Simulation summary

| compound | space group | system | method | remark | result |
|---|---|---|---|---|---|
| a-Al2O3 (7.2 OH/nm²) | - | reaction MoCl5 → MoCl4* + Cl* at a full inhibitor layer of trichloro(propyl)silane (bound by Si(nPr)Cl3 + H* → SiC3H7Cl2* + HCl; 2.7 per nm²), 1.11 nm² surface unit cell, gas-phase pressure of 10 Pa | transition-state theory on rev-vdW-DF2//r2SCAN+rVV10 | not checked against measurements; from a constrained structure, not a true saddle; in the adsorbed product the ligand only bridges to the surface; one patch of a glass that a learned potential made; the product can fall back, so it assumes a further step that takes 1 s; the slab has a lower form; with estimated vibrations | log10 of the net turnover frequency in s⁻¹ at 250 °C, neglecting competing reactions -19.6; log10 of the net turnover frequency in s⁻¹ at 400 °C, neglecting competing reactions -18.3; log10 of the net turnover frequency in s⁻¹ at 550 °C, neglecting competing reactions -17.5 |
| a-InGaZnO (In:Ga:Zn = 1:3:6) | - | Zn atom (with a share of the trapped electrons; neighbours O at 1.98, 2.04 and 2.08 Å; nearest metal Zn at 2.71 Å; 1.64 Å from the defect) at an O vacancy (charge 0; the missing O was bonded to 1 In and 2 Zn; nearest metals Zn at 1.6 Å, Zn at 1.7 Å, In at 1.9 Å, Zn at 3.0 Å and Zn at 3.0 Å) | HSE06 on r2SCAN geometries | such values missed their lab check; a learned potential made the glass | ⁶⁷Zn quadrupolar coupling constant C_Q 13.5 MHz; electric field gradient asymmetry parameter 0.71 |
| CH2OH* → CHOH* + H* on Rh(211) | - | - | r2SCAN+rVV10//rev-vdW-DF2 | not checked against measurements; the slab's lower magnetic state isn't used | reaction energy E_rxn, non-interacting separate adsorbates -0.41 eV |
| elementary step *PH → *H + *P on the Al/Ir-terminated (110) surface of IrAl | - | - | r2SCAN+rVV10//rev-vdW-DF2 | not checked against measurements | reaction energy E_rxn, non-interacting separate adsorbates -0.58 eV |
| gas-phase dissociative ionization e⁻ + YCl2(OEt) → YCl2⁺ + OEt + 2 e⁻ | - | - | CCSD(T)//ωB97X-D3(BJ) | not checked against measurements; a structure keeps a stray imaginary mode | reaction threshold energy from thermochemistry at 0 K 11.80 eV |
| clean Si(100)-p(2×2) surface with asymmetric dimers | - | C atom (bonded to O and S, and to Si of the surface) of intact adsorbed COS, areal coverage of 0.85 per square nanometer | r2SCAN on r2SCAN+rVV10 geometries | partly dissociated, with a bond stretched by over 18% | ground-state Bader charge of C 0.47 e |
| bixbyite In2O3 | - | point defect v_In, -2 charge state, spin-1/2, at the In site with 6 O neighbors at an average distance of 2.19 Å, near-C1 symmetry | DD-PBE0 on HSE06 geometries | this charge is never the stable one | sum of In atomic spin populations -0.02 electrons; sum of O atomic spin populations 1.02 electrons |
| a-InGaZnO (In:Ga:Zn = 1:1:2) | - | O atom (bonded to 1 Ga and 2 Zn; 2.83 Å from the defect) at an O vacancy holding one H (charge +1; as H on metal; the missing O was bonded to 2 In and 2 Zn; nearest metals Zn at 1.9 Å, In at 2.1 Å, In at 2.5 Å, Zn at 3.0 Å and Ga at 3.4 Å) | HSE06 on r2SCAN geometries | such values missed their lab check; a learned potential made the glass | ¹⁷O NMR quadrupolar coupling parameter C_Q 4.86 MHz |
| the gas-phase reaction GeCl3(Me-amd) → GeCl2(Me-amd) + Cl | - | Me-amd: N,N'-dimethylacetamidinato | PBE0-D3(BJ) | - | bond dissociation enthalpy (BDE) at 298 K 361.0 kJ mol⁻¹; entropy of reaction, ΔS_rxn (T = 298 K, P = 1 bar) 154 J/(mol K) |
| aqueous conversion of [Co(H3SiO4)2(H2O)4] (octahedral, quartet, ligand bound by 2 O, protonated at O ×6) to [Co(H3SiO4)2(H2O)3] (trigonal bipyramidal, quartet, ligand bound by 2 O, protonated at O ×6) | - | balanced by liquid water; ligand, in any protonation state: silicate | PBE0-D3(BJ)/SMD//B3LYP-D4 with no outer waters | not checked against measurements | change in standard Gibbs free energy at 25 °C -4.1 kJ mol⁻¹ |
| wurtzite AlN alloyed with Ca and Ta at 4.17% and 2.08% of the cation sites, respectively | - | zero external stress, random alloy modelled by one Al45Ca2TaN48 SQS | r2SCAN+rVV10 | - | mean Bader charge on Al atoms 2.50 e; mean Bader charge on Ca atoms 1.42 e; mean Bader charge on Ta atoms 2.53 e; mean Bader charge on N atoms -2.45 e |
| (0001)-oriented β-Si3N4 with surface concentrations of 6.0 × 10¹⁴ NH2/cm² and 6.0 × 10¹⁴ NH/cm² | - | C atom (bonded to O and 2 C) of intact adsorbed hexafluoroacetylacetone (enol), areal coverage of 0.67 per square nanometer | PBEsol ΔSCF on r2SCAN+rVV10 geometries | not checked against measurements; at best metastable, as a reacted form is lower | C 1s core-electron binding energy (CEBE) shift relative to C attached to O and 2 C in hexafluoroacetylacetone vapor, with heavy neighbors 1.23, 1.43 and 1.54 Å away -4.22 eV |
| 3L-WSe2 in the AbA-BcB-CbC configuration | - | bottom-up stacking notation, uppercase anions | r2SCAN+rVV10 | not checked against measurements | interlayer binding energy per interface 21.97 meV/Å^2; electrostatic potential of the top vacuum region relative to the bottom one -47.8 mV; OOP 2D polarization (positive when pointing up) -0.423 pC/m |
| charge-compensated Lu-doped tetragonal ZrO2 (P42/nmc) with Lu on 6.25% of cation sites and vacancies on 1.56% of O sites | - | zero external stress, random alloy modelled by one Zr30Lu2O63 SQS | HSE06 hybrid DFT | not checked against measurements | mean electronic dielectric constant 4.68 |
| one Fe atom on free-standing pristine graphene | - | - | r2SCAN+rVV10 | this method missed its lab check | binding energy at the global-minimum site with respect to the free atom, positive if bound 0.66 eV; saddle-point energy for passing through, measured from the free-atom limit 6.68 eV; adsorption energy at the most stable site relative to bulk Fe, negative if more stable than the bulk 4.22 eV; energy of the penetration transition state referenced to bulk Fe 11.57 eV |
| a-InGaZnO (In:Ga:Zn = 2:1:3) | - | O atom (bonded to 2 In and 2 Zn; to 2 In and 1 Zn without the defect; 3.13 Å from the defect) at an O vacancy holding one H (charge -1; as H on metal; the missing O was bonded to 2 In and 2 Zn; nearest metals Zn at 1.9 Å, In at 1.9 Å, Zn at 2.3 Å, In at 2.6 Å and Zn at 3.7 Å) | HSE06 on r2SCAN geometries | such values missed their lab check; a learned potential made the glass; it may ionize in a larger cell; metals trap two of the electrons, and in HSE06 such forms are almost never as stable as charge +1; the sign means little, as η is near 1 | ¹⁷O NMR quadrupolar coupling parameter C_Q 3.48 MHz |
| interstitial H in amorphous Ga-Zn oxide (Ga:Zn = 5:1) | - | 174-atom sample no. 8 | HSE06 + transition-state theory with r2SCAN prefactors | a learned potential made the glass; the activation energy is too high, to judge by measurements | log10 diffusion coefficient (cm²/s) of the defect with charge +1 at T = 100 °C -18.7; log10 diffusion coefficient (cm²/s) of the defect with charge +1 at T = 200 °C -14.9; log10 diffusion coefficient (cm²/s) of the defect with charge +1 at T = 300 °C -12.4; log10 diffusion coefficient (cm²/s) of the defect with charge +1 at T = 400 °C -10.7 |
| NH2 adsorbed on the (110) facet of tetragonal-phase MoSi2 terminated by molybdenum and silicon | - | - | optB88-vdW//rev-vdW-DF2 | the same calculation in rev-vdW-DF2 missed its lab check | formation energy w.r.t. NH3(g) + H2(g) -0.91 eV |
| the gas-phase dissociative electron attachment e⁻ + RuO2 → RuO⁻ + O | - | - | r2SCAN-D4//ωB97X-D3(BJ) | not checked against measurements | reaction threshold energy from thermochemistry at 0 K 3.90 eV |
| anatase-type TiO2 with 2 substitutional W and 1 vacancy, all on the Ti sublattice, per 8-formula-unit cell | - | relaxed to zero stress, lowest-energy configuration sampled, SG P2 | GGA-PBEsol | not checked against measurements | lowest optical phonon frequency ω(Γ) for the 23-atom cell with no LO-TO correction 64 cm^-1; ω_max(Γ) (optical modes, 23-atom cell, no LO-TO splitting) 967 cm^-1 |
| a-HfO2 (6.7 OH/nm²) | - | O atom (bonded to C, and to 2 Hf of the surface) of intact adsorbed MeCHO, areal coverage of 0.84 per square nanometer | HSE06 ΔSCF on r2SCAN+rVV10 geometries | not checked against measurements; one small patch, and a learned potential made the glass; a bond of the surface opens | core-level O 1s binding-energy shift (relative to O bonded to C in gaseous MeCHO) -2.53 eV |
| borosilicate glass with four B for every 15 Si, containing one interstitial Na atom | - | EF halfway between the valence and conduction band edges | HSE06 on r2SCAN geometries | not checked against measurements; the glass is a bond-switching model | energetically favoured charge state 1 e |
| Sc(cyclo[CCHCHCHCH])(Me-amd)Cp adsorbed on Al/Sc-terminated Al3Sc(111) | - | Me-amd: N,N'-dimethylacetamidinate | rev-vdW-DF2 | this method missed its lab check | E_form using solid Sc and CH4, NH3 and H2 gases as references 10.51 eV |
| a-ZrO2 on a-Al2O3 | - | O atom (bonded to 3 Al at 1.73 to 1.90 Å; 2.2 Å from the defect's centre; 2.0 Å into the amorphous Al2O3 from the interface) at interstitial H (charge -1; 2.0 Å into the amorphous Al2O3 from the interface) in a stack | PBEsol ΔSCF on HSE06 geometries | atoms' shifts narrowly missed their lab check; one small model of the interface; includes a wider rearrangement of the stack | O 1s BE shift vs. the same atom without the defect -0.62 eV; O 1s core-level shift in the initial-state approximation, with respect to the same atom in the absence of the defect -1.00 eV; O 1s chemical shift due to final-state effects, relative to the same atom in the defect-free system 0.38 eV |
| ZnInGaO4 | R3m | vacancy on O's site, ordered model, (1 Ga + 3 Zn)-coordinated O site, charge +2, no free-carrier scattering, 1e20 defects/cm³, averaged over directions | HSE06 (partly with r2SCAN force constants) + T-matrix and Boltzmann transport | the same calculation in r2SCAN missed its lab check on dopants that give free carriers; the defect's scattering is probably a little low; the real, disordered material conducts heat much less well; a lower structure may have been missed; this charge state may not be the stable one | κph at 300 K for a 20 nm phonon-boundary scattering length 4.79 W/(m K); κph at 300 K for a 100 nm phonon-boundary scattering length 7.70 W/(m K); κph at 300 K for a 1000 nm phonon-boundary scattering length 12.5 W/(m K) |
| cubic InP | F-43m, #216 | point defect Li_In, total magnetization (μB): 0 for q = 0, 1 for q = -1 | HSE06 hybrid DFT | one vibration describes it poorly; from an extrapolated curve; such values missed their lab check | S (q = 0, from the q = -1 geometry) 27; S (q = -1, from the q = 0 geometry) 87 |
| a-InGaZnO (In:Ga:Zn = 1:2:1) | - | O atom (bonded to 3 Ga; 2.68 Å from the defect) at an O vacancy (charge 0; the missing O was bonded to 2 Ga and 1 Zn; nearest metals Zn at 1.6 Å, Ga at 1.6 Å, Ga at 1.6 Å, Ga at 3.1 Å and Ga at 3.3 Å) | r2SCAN meta-GGA | not checked against measurements; a learned potential made the glass; with the core hole its sign may differ | O 1s binding energy shift in the initial-state approximation, relative to the O mean in the pristine film -0.19 eV; ΔEB(O 1s, initial state) with respect to the same site in the defect-free cell 0.03 eV |
| gas-phase dissociative ionization e⁻ + WCp(CO)2 → WCp(CO) + CO⁺ + 2 e⁻ | - | - | r2SCAN-D4//ωB97X-D3(BJ) | not checked against measurements; a ground state's spin is unsure | reaction threshold energy from thermochemistry at 0 K 16.52 eV |
| AlHCl(a) → AlCl(a) + H(a) on RhAl(110)-Al/Rh | - | - | harmonic transition-state theory on r2SCAN+rVV10//rev-vdW-DF2 | the same calculation in rev-vdW-DF2 missed its lab check on barriers | log10 kb (s⁻¹ per site, unit coverages) at 300 °C 12.1 |
| the gas-phase dissociative electron attachment e⁻ + ZnMe(NHtBu) → ZnMe⁻ + NHtBu | - | - | r2SCAN-D4//ωB97X-D3(BJ) | not checked against measurements | reaction threshold energy from thermochemistry at 0 K 2.45 eV |
| step in which adsorbed CH2CHC(O)CHCHCCH and adsorbed O react to give adsorbed CHCHC(O)CHCHCCH and adsorbed OH on Mo(110) | - | - | harmonic transition-state theory on RPBE//rev-vdW-DF2 | - | log10 of the site-normalized forward rate constant in s⁻¹ at unit coverages, 200 °C -2.2; log10 of the site-normalized forward rate constant in s⁻¹ at unit coverages, 300 °C 0.4; log10 of the site-normalized forward rate constant in s⁻¹ at unit coverages, 400 °C 2.3; log10 kb (s⁻¹ per site, unit coverages) at 300 °C 5.3 |
| gaseous CaBr2 | - | name: calcium dibromide | ωB97X-D3(BJ) | - | Ca Hirshfeld charge 0.82 e; charge on each bromine atom by Hirshfeld partitioning -0.41 e |